First-principles data

rev-vdW-DF2 predicts that TiSi4C5 (R3m) has a calculated max. energy gap near E_F of 1.052 eV and a calculated energy of the lowest unoccupied state relative to the highest occupied state of 1.052 eV.